Formula & Space group & Functional & Mean interatomic distance between silicon and its 4 nearest neighbouring atoms [Å] \\
\hline
triclinic ordered BeSi0.75Ge0.25P0.5Sb0.5As & P1, No. 1 & DFT (r2SCAN) & 2.402 \\